Simulation summary

| Compound | Method | Remark | Migration activation energy of Au monovacancies along [1-10] [eV] | Migration activation energy of Au monovacancies along [11-4] [eV] | Em of the Au self-interstitial along [1-10] [eV] | Em of the Au self-interstitial along [11-4] [eV] |
|---|---|---|---|---|---|---|
| Au self-diffusion along the Σ9 (221)[1-10] symmetric tilt grain boundary in fcc Au | PBEsol | the same calculation in r2SCAN missed its lab check | 0.30 | 0.36 | 0.43 | 0.45 |